Relaxed structures from a DFT study of W on Ge's site at the 30° Shockley partial in Ge (Fd-3m)

They can include metastable forms and reference structures, such as a clean host or a free molecule. Learned potentials proposed many of the starting structures, and made any amorphous part.

The defect in the perfect supercell (Ge575W, charge +2), relaxed in r2SCAN:
576
Lattice="20.8635 -19.6703 0 20.8635 19.6703 0 0 0 16.0607" pbc="T T T"
Ge 20.87 -19.659 0.006
Ge 20.866 -17.203 0.005
Ge 23.185 -16.386 0.004
Ge 16.228 -13.93 0.005
Ge 23.18 -13.929 0.001
Ge 18.546 -13.11 0.004
Ge 25.502 -13.108 0.004
Ge 11.589 -10.657 0.003
Ge 18.545 -10.652 0.002
Ge 13.907 -9.837 0.003
Ge 20.864 -9.829 0.002
Ge 27.815 -9.807 0.025
Ge 13.907 -7.379 0.002
Ge 20.865 -7.371 0
Ge 9.268 -6.561 0.002
Ge 16.226 -6.559 0.001
Ge 23.184 -6.551 0.001
Ge 9.27 -4.104 0.003
Ge 16.228 -4.101 0.001
Ge 23.186 -4.093 0.003
Ge 30.172 -4.093 0.01
Ge 37.128 -4.058 0.007
Ge 4.635 -3.281 0.003
Ge 11.589 -3.287 0.002
Ge 18.545 -3.279 0.001
Ge 25.505 -3.276 0.006
Ge 32.489 -3.263 0.025
Ge 4.632 -0.822 0.004
Ge 11.588 -0.83 0.002
Ge 18.547 -0.82 0
Ge 25.504 -0.818 0.005
Ge 32.463 -0.811 0.016
Ge 39.417 -0.801 0.009
Ge 6.951 -0.008 0.002
Ge 13.909 -0.017 0.002
Ge 20.864 0 0.002
Ge 27.824 -0.004 0.008
Ge 34.777 0.011 0.015
Ge 13.911 2.439 0.003
Ge 6.946 2.45 0.003
Ge 20.866 2.459 0
Ge 27.821 2.455 0.006
Ge 34.775 2.466 0.011
Ge 9.267 3.259 -0.001
Ge 16.225 3.265 -0.001
Ge 23.183 3.279 0.003
Ge 30.14 3.271 0.009
Ge 37.093 3.283 0.007
Ge 9.254 5.719 0.004
Ge 23.182 5.737 0
Ge 30.137 5.73 0.005
Ge 25.5 6.555 0.003
Ge 32.454 6.555 0.006
Ge 11.563 8.938 0.013
Ge 25.496 9.013 0.002
Ge 27.815 9.832 0.003
Ge 27.812 12.29 0.002
Ge 23.172 13.116 0
Ge 23.179 15.574 0.004
Ge 18.571 16.417 0.013
Ge 33.623 -6.504 1.829
Ge 17.29 12.34 1.933
Ge 19.707 -16.386 2.013
Ge 19.705 -13.929 2.01
Ge 26.656 -13.935 2.01
Ge 15.068 -13.112 2.013
Ge 22.024 -13.108 2.011
Ge 15.068 -10.654 2.01
Ge 28.985 -10.656 2.01
Ge 22.025 -10.65 2.007
Ge 17.387 -9.834 2.01
Ge 24.344 -9.825 2.011
Ge 31.297 -9.802 2
Ge 10.427 -7.38 2.011
Ge 17.388 -7.375 2.009
Ge 24.359 -7.369 1.999
Ge 31.318 -7.34 1.993
Ge 12.747 -6.561 2.01
Ge 19.705 -6.553 2.009
Ge 26.683 -6.547 1.997
Ge 5.793 -4.101 2.011
Ge 12.749 -4.104 2.01
Ge 19.707 -4.094 2.009
Ge 26.671 -4.091 2.012
Ge 8.111 -3.283 2.01
Ge 15.068 -3.286 2.01
Ge 22.025 -3.276 2.011
Ge 28.992 -3.283 2.013
Ge 35.928 -3.264 2.009
Ge 1.158 -0.816 2.013
Ge 8.11 -0.825 2.01
Ge 15.069 -0.828 2.01
Ge 22.026 -0.817 2.01
Ge 28.986 -0.823 2.015
Ge 35.935 -0.81 2.021
Ge 3.477 0 2.012
Ge 10.429 -0.009 2.008
Ge 17.385 -0.004 2.008
Ge 24.344 0.001 2.013
Ge 31.301 -0.001 2.026
Ge 38.252 0.01 2.016
Ge 3.475 2.459 2.011
Ge 10.427 2.45 2.009
Ge 17.389 2.456 2.007
Ge 24.343 2.459 2.011
Ge 31.299 2.457 2.02
Ge 38.252 2.466 2.015
Ge 5.793 3.276 2.01
Ge 12.747 3.262 2.006
Ge 19.705 3.279 2.007
Ge 26.662 3.276 2.014
Ge 33.615 3.282 2.018
Ge 12.746 5.722 2.014
Ge 19.705 5.738 2.003
Ge 26.659 5.734 2.012
Ge 33.613 5.739 2.014
Ge 8.11 6.557 2.011
Ge 15.046 6.573 1.971
Ge 22.023 6.56 2.007
Ge 28.978 6.552 2.014
Ge 22.016 9.017 2.003
Ge 28.975 9.01 2.012
Ge 15.079 9.053 2.023
Ge 24.336 9.837 2.008
Ge 31.293 9.832 2.012
Ge 17.389 9.884 1.975
Ge 24.332 12.295 2.007
Ge 19.646 13.128 1.971
Ge 26.653 13.111 2.01
Ge 19.709 15.584 2.016
Ge 22.027 16.395 2.014
Ge 33.597 -4.061 2.057
Ge 13.893 12.341 3.909
Ge 20.863 -17.208 4.02
Ge 23.18 -16.39 4.019
Ge 16.228 -13.93 4.02
Ge 23.18 -13.932 4.017
Ge 18.547 -13.11 4.019
Ge 25.498 -13.112 4.017
Ge 11.589 -10.657 4.02
Ge 18.549 -10.652 4.016
Ge 25.503 -10.654 4.013
Ge 13.908 -9.836 4.019
Ge 20.867 -9.83 4.017
Ge 27.819 -9.827 4.013
Ge 13.909 -7.378 4.018
Ge 20.873 -7.372 4.012
Ge 27.827 -7.369 4.011
Ge 9.267 -6.56 4.018
Ge 16.229 -6.559 4.018
Ge 23.193 -6.552 4.011
Ge 30.143 -6.55 4.006
Ge 9.269 -4.102 4.018
Ge 16.229 -4.1 4.018
Ge 23.189 -4.094 4.017
Ge 30.143 -4.092 4.03
Ge 37.086 -4.078 4.016
Ge 4.636 -3.28 4.019
Ge 11.589 -3.284 4.016
Ge 18.547 -3.277 4.019
Ge 25.508 -3.277 4.021
Ge 4.633 -0.822 4.019
Ge 11.588 -0.825 4.016
Ge 18.548 -0.816 4.017
Ge 25.506 -0.819 4.021
Ge 32.456 -0.807 4.042
Ge 39.41 -0.812 4.022
Ge 0 0.004 4.021
Ge 6.952 -0.004 4.017
Ge 13.907 -0.008 4.014
Ge 20.866 0.001 4.019
Ge 27.826 -0.004 4.024
Ge 34.776 0.008 4.028
Ge 6.95 2.454 4.017
Ge 13.908 2.452 4.014
Ge 20.865 2.461 4.016
Ge 27.823 2.454 4.023
Ge 34.775 2.464 4.025
Ge 9.268 3.272 4.015
Ge 16.217 3.289 4.001
Ge 23.184 3.279 4.019
Ge 30.14 3.273 4.03
Ge 37.093 3.283 4.023
Ge 9.268 5.73 4.015
Ge 23.18 5.738 4.016
Ge 30.138 5.732 4.025
Ge 16.22 5.759 3.995
Ge 11.582 6.557 4.011
Ge 18.538 6.572 4.001
Ge 25.5 6.555 4.02
Ge 32.455 6.556 4.023
Ge 11.581 9.014 4.004
Ge 18.532 9.031 3.998
Ge 25.494 9.013 4.017
Ge 20.853 9.849 4.003
Ge 27.815 9.83 4.021
Ge 13.877 9.884 3.999
Ge 20.822 12.306 3.988
Ge 27.81 12.289 4.019
Ge 16.212 13.135 3.991
Ge 23.155 13.117 4.003
Ge 23.18 15.575 4.02
Ge 18.543 16.401 4.021
Ge 32.453 -3.258 4.063
Ge 19.704 -16.39 6.028
Ge 19.704 -13.932 6.026
Ge 26.655 -13.937 6.022
Ge 15.069 -13.113 6.028
Ge 22.022 -13.111 6.024
Ge 15.069 -10.655 6.026
Ge 22.026 -10.653 6.023
Ge 28.974 -10.657 6.017
Ge 17.389 -9.835 6.025
Ge 24.344 -9.831 6.022
Ge 31.286 -9.828 6.013
Ge 10.427 -7.38 6.025
Ge 17.393 -7.376 6.024
Ge 24.347 -7.373 6.021
Ge 31.296 -7.37 6.012
Ge 12.747 -6.56 6.024
Ge 19.712 -6.555 6.023
Ge 26.663 -6.553 6.02
Ge 33.608 -6.544 5.975
Ge 5.791 -4.101 6.026
Ge 12.748 -4.101 6.024
Ge 19.711 -4.095 6.024
Ge 26.665 -4.095 6.032
Ge 8.11 -3.283 6.025
Ge 15.067 -3.283 6.024
Ge 22.031 -3.277 6.027
Ge 28.983 -3.279 6.038
Ge 35.933 -3.271 6.033
Ge 1.157 -0.817 6.028
Ge 8.11 -0.825 6.024
Ge 15.067 -0.822 6.022
Ge 22.029 -0.818 6.026
Ge 28.984 -0.822 6.036
Ge 35.933 -0.814 6.035
Ge 3.475 -0.001 6.026
Ge 10.428 -0.007 6.023
Ge 17.381 0.007 6.02
Ge 24.348 -0.001 6.03
Ge 38.25 0.004 6.031
Ge 3.474 2.457 6.025
Ge 10.428 2.451 6.021
Ge 17.382 2.474 6.014
Ge 24.345 2.457 6.027
Ge 31.299 2.455 6.043
Ge 38.25 2.462 6.029
Ge 5.792 3.275 6.024
Ge 12.745 3.272 6.019
Ge 19.701 3.285 6.019
Ge 26.665 3.272 6.032
Ge 33.616 3.278 6.035
Ge 12.744 5.731 6.014
Ge 19.698 5.746 6.013
Ge 26.66 5.731 6.029
Ge 33.614 5.736 6.031
Ge 28.98 6.546 6.035
Ge 8.108 6.556 6.019
Ge 15.054 6.567 6.005
Ge 22.017 6.564 6.02
Ge 15.07 9.026 5.989
Ge 22.01 9.022 6.016
Ge 28.975 9.007 6.03
Ge 24.331 9.839 6.021
Ge 31.292 9.832 6.027
Ge 17.38 9.854 6.01
Ge 17.373 12.31 6.003
Ge 24.315 12.296 6.018
Ge 19.692 13.124 6.014
Ge 26.642 13.112 6.022
Ge 19.7 15.581 6.027
Ge 22.02 16.395 6.027
Ge 33.615 -4.089 6.058
Ge 31.301 -0.002 6.053
Ge 20.861 -17.211 8.034
Ge 23.179 -16.393 8.033
Ge 16.227 -13.934 8.036
Ge 23.179 -13.935 8.031
Ge 18.546 -13.113 8.034
Ge 25.496 -13.114 8.028
Ge 11.589 -10.658 8.034
Ge 18.546 -10.655 8.032
Ge 25.501 -10.657 8.029
Ge 13.908 -9.837 8.033
Ge 20.865 -9.832 8.03
Ge 27.818 -9.832 8.023
Ge 13.908 -7.379 8.031
Ge 20.872 -7.373 8.033
Ge 27.824 -7.374 8.027
Ge 9.265 -6.56 8.031
Ge 16.228 -6.56 8.03
Ge 23.193 -6.553 8.033
Ge 30.139 -6.556 8.023
Ge 9.27 -4.102 8.032
Ge 16.229 -4.101 8.03
Ge 23.192 -4.095 8.037
Ge 30.144 -4.1 8.046
Ge 37.089 -4.087 8.041
Ge 4.632 -3.281 8.034
Ge 11.589 -3.284 8.031
Ge 18.545 -3.277 8.028
Ge 25.513 -3.279 8.043
Ge 4.632 -0.823 8.034
Ge 11.588 -0.826 8.03
Ge 18.546 -0.815 8.026
Ge 25.509 -0.821 8.04
Ge 39.407 -0.816 8.038
Ge -0.002 0.001 8.036
Ge 6.951 -0.006 8.032
Ge 13.906 -0.008 8.03
Ge 20.864 0.002 8.03
Ge 27.831 -0.01 8.049
Ge 34.777 -0.004 8.047
Ge 27.825 2.449 8.043
Ge 6.949 2.452 8.03
Ge 13.907 2.452 8.024
Ge 20.864 2.463 8.027
Ge 34.774 2.455 8.042
Ge 9.267 3.269 8.027
Ge 16.219 3.281 8.028
Ge 23.182 3.28 8.031
Ge 37.091 3.278 8.038
Ge 9.266 5.726 8.023
Ge 16.228 5.747 8.009
Ge 23.178 5.739 8.028
Ge 30.14 5.721 8.046
Ge 11.581 6.549 8.021
Ge 18.543 6.564 8.028
Ge 25.497 6.556 8.032
Ge 32.454 6.553 8.038
Ge 11.582 9.005 8.015
Ge 18.542 9.022 8.015
Ge 25.491 9.014 8.031
Ge 20.859 9.846 8.029
Ge 27.812 9.833 8.033
Ge 13.883 9.858 7.985
Ge 13.906 12.309 8.009
Ge 20.839 12.303 8.032
Ge 27.807 12.291 8.029
Ge 16.219 13.125 8.018
Ge 23.164 13.117 8.034
Ge 23.175 15.574 8.035
Ge 18.544 16.396 8.038
Ge 32.465 -3.296 8.084
Ge 32.464 -0.835 8.061
Ge 30.146 3.256 8.058
Ge 15.111 9.006 9.932
Ge 19.703 -16.393 10.043
Ge 19.702 -13.934 10.041
Ge 26.652 -13.941 10.034
Ge 15.067 -13.117 10.043
Ge 22.022 -13.112 10.038
Ge 15.067 -10.658 10.041
Ge 22.02 -10.654 10.038
Ge 28.977 -10.667 10.026
Ge 17.385 -9.836 10.039
Ge 24.339 -9.83 10.032
Ge 31.29 -9.819 10.021
Ge 10.426 -7.38 10.038
Ge 17.387 -7.377 10.038
Ge 24.356 -7.372 10.044
Ge 31.297 -7.364 10.033
Ge 12.746 -6.561 10.038
Ge 19.705 -6.554 10.037
Ge 26.681 -6.552 10.043
Ge 5.792 -4.101 10.04
Ge 12.749 -4.103 10.038
Ge 19.706 -4.094 10.038
Ge 8.111 -3.284 10.04
Ge 15.068 -3.286 10.037
Ge 22.024 -3.276 10.04
Ge 1.155 -0.819 10.043
Ge 8.11 -0.826 10.039
Ge 15.069 -0.828 10.035
Ge 22.025 -0.817 10.039
Ge 3.474 -0.003 10.041
Ge 10.429 -0.011 10.038
Ge 17.384 -0.004 10.035
Ge 24.343 0 10.042
Ge 38.248 -0.003 10.048
Ge 10.427 2.448 10.033
Ge 3.473 2.455 10.04
Ge 17.389 2.457 10.03
Ge 24.342 2.459 10.04
Ge 38.248 2.457 10.046
Ge 5.791 3.272 10.037
Ge 12.746 3.258 10.035
Ge 19.704 3.279 10.036
Ge 26.66 3.275 10.045
Ge 33.615 3.272 10.05
Ge 12.747 5.72 10.018
Ge 19.705 5.739 10.034
Ge 26.658 5.734 10.041
Ge 33.612 5.731 10.045
Ge 8.107 6.548 10.029
Ge 15.058 6.542 10.036
Ge 22.022 6.559 10.037
Ge 28.976 6.553 10.044
Ge 22.015 9.017 10.037
Ge 28.973 9.012 10.041
Ge 24.335 9.837 10.039
Ge 31.292 9.833 10.04
Ge 17.407 9.864 10.04
Ge 17.344 12.319 10.046
Ge 24.331 12.295 10.038
Ge 19.678 13.124 10.047
Ge 26.651 13.111 10.039
Ge 19.697 15.58 10.049
Ge 22.018 16.393 10.044
Ge 33.625 -6.593 10.076
Ge 26.679 -4.096 10.053
Ge 33.626 -4.128 10.101
Ge 29.009 -3.296 10.071
Ge 35.934 -3.289 10.061
Ge 28.993 -0.836 10.061
Ge 35.931 -0.826 10.055
Ge 31.325 -0.06 10.095
Ge 31.31 2.417 10.07
Ge 23.179 -16.395 12.048
Ge 23.175 -13.935 12.047
Ge 18.543 -13.114 12.048
Ge 25.497 -13.116 12.041
Ge 11.588 -10.658 12.048
Ge 18.543 -10.655 12.047
Ge 25.483 -10.659 12.043
Ge 13.907 -9.837 12.048
Ge 20.862 -9.832 12.045
Ge 27.803 -9.818 12.01
Ge 13.907 -7.379 12.046
Ge 20.864 -7.372 12.045
Ge 9.268 -6.561 12.047
Ge 16.226 -6.559 12.046
Ge 23.184 -6.552 12.044
Ge 9.269 -4.104 12.047
Ge 16.227 -4.101 12.046
Ge 23.186 -4.094 12.048
Ge 4.636 -3.281 12.048
Ge 11.588 -3.288 12.046
Ge 18.544 -3.279 12.045
Ge 4.633 -0.822 12.048
Ge 11.588 -0.83 12.044
Ge 18.547 -0.819 12.044
Ge 6.952 -0.008 12.047
Ge 13.908 -0.018 12.043
Ge 20.864 0 12.046
Ge 13.911 2.438 12.038
Ge 6.948 2.451 12.045
Ge 20.865 2.459 12.044
Ge 9.269 3.258 12.044
Ge 16.226 3.261 12.039
Ge 23.182 3.279 12.047
Ge 9.257 5.719 12.036
Ge 16.238 5.722 12.028
Ge 23.181 5.737 12.046
Ge 11.591 6.49 12.047
Ge 18.548 6.559 12.043
Ge 25.499 6.555 12.048
Ge 11.573 8.947 12.008
Ge 18.542 9.017 12.049
Ge 25.496 9.014 12.047
Ge 13.94 9.766 12.002
Ge 20.86 9.843 12.046
Ge 27.814 9.832 12.048
Ge 20.851 12.302 12.046
Ge 27.812 12.29 12.047
Ge 23.173 13.116 12.046
Ge 23.181 15.574 12.049
Ge 20.859 -17.213 12.051
Ge 16.224 -13.937 12.051
Ge 27.841 -7.368 12.06
Ge 30.189 -6.587 12.082
Ge 30.178 -4.125 12.087
Ge 37.072 -4.094 12.082
Ge 25.506 -3.277 12.052
Ge 32.492 -0.928 12.117
Ge 25.504 -0.819 12.051
Ge 39.403 -0.822 12.056
Ge 27.824 -0.007 12.058
Ge 34.773 -0.011 12.064
Ge 27.821 2.453 12.053
Ge 34.769 2.45 12.056
Ge 30.14 3.271 12.056
Ge 37.089 3.273 12.053
Ge 30.137 5.731 12.051
Ge 32.453 6.555 12.051
Ge 16.152 13.104 12.073
Ge 18.533 16.387 12.06
Ge 20.859 19.667 12.052
Ge 32.544 -3.438 12.209
Ge 13.79 12.346 12.215
Ge 28.875 -10.664 14.044
Ge 31.524 -7.305 14.043
Ge 12.748 5.679 14.048
Ge 15.059 6.488 14.043
Ge 15.097 8.941 14.033
Ge 17.382 9.869 14.049
Ge 19.705 -16.39 14.058
Ge 19.702 -13.931 14.056
Ge 26.646 -13.931 14.053
Ge 15.067 -13.114 14.058
Ge 22.022 -13.11 14.055
Ge 15.067 -10.656 14.055
Ge 22.019 -10.652 14.053
Ge 17.385 -9.835 14.055
Ge 24.339 -9.827 14.052
Ge 10.428 -7.38 14.055
Ge 17.386 -7.377 14.054
Ge 24.342 -7.37 14.052
Ge 12.747 -6.561 14.054
Ge 19.704 -6.554 14.053
Ge 26.662 -6.549 14.051
Ge 5.792 -4.102 14.056
Ge 12.748 -4.104 14.054
Ge 19.706 -4.095 14.054
Ge 26.668 -4.091 14.06
Ge 8.11 -3.287 14.055
Ge 15.067 -3.286 14.054
Ge 22.024 -3.276 14.055
Ge 28.992 -3.288 14.071
Ge 35.917 -3.267 14.094
Ge 1.159 -0.816 14.059
Ge 8.108 -0.83 14.055
Ge 15.069 -0.828 14.053
Ge 22.025 -0.818 14.055
Ge 28.986 -0.827 14.064
Ge 35.93 -0.813 14.069
Ge 3.479 0 14.056
Ge 10.427 -0.019 14.054
Ge 17.385 -0.005 14.052
Ge 24.343 0 14.057
Ge 31.306 -0.012 14.069
Ge 38.25 0.001 14.065
Ge 10.423 2.437 14.053
Ge 31.3 2.449 14.06
Ge 3.474 2.462 14.056
Ge 17.389 2.455 14.05
Ge 24.342 2.458 14.056
Ge 38.249 2.46 14.061
Ge 12.747 3.229 14.05
Ge 5.798 3.275 14.054
Ge 19.705 3.277 14.052
Ge 26.661 3.275 14.059
Ge 33.615 3.277 14.062
Ge 19.707 5.735 14.05
Ge 26.659 5.734 14.056
Ge 33.612 5.735 14.059
Ge 8.121 6.541 14.05
Ge 22.023 6.559 14.052
Ge 28.977 6.552 14.058
Ge 22.02 9.017 14.052
Ge 28.975 9.011 14.056
Ge 10.387 9.771 14.058
Ge 24.338 9.836 14.054
Ge 31.292 9.832 14.056
W 12.75 10.841 14.055
Ge 17.36 12.331 14.061
Ge 24.332 12.294 14.054
Ge 19.691 13.122 14.052
Ge 26.652 13.11 14.055
Ge 19.706 15.581 14.062
Ge 22.025 16.395 14.056
Ge 33.729 -4.4 14.28
Ge 34.443 -6.792 15.489
Ge 27.854 -7.353 16.038
Ge 30.203 -6.562 16.016
Ge 11.588 6.486 16.049
Ge 18.541 9.018 16.046
Ge 13.897 9.89 16.039
Ge 16.063 13.17 15.973
Ge 25.493 -10.651 16.058
Ge 16.236 5.726 16.059
Ge 18.547 6.56 16.055
Ge 20.859 9.844 16.055
Ge 20.85 12.302 16.055
